HSE gives an O vacancy (charge +1; the missing O was bonded to 3 Ga; nearest metals Ga at 1.7 Å, Ga at 2.0 Å, Ga at 2.3 Å, Ga at 3.1 Å and Ga at 3.2 Å) in amorphous Ga₂O₃ (remark: not checked against measurements; a learned potential made the glass) an energy relative to the mean of the two neighbouring charge states (positive if this form is never stable) of 1.23 eV.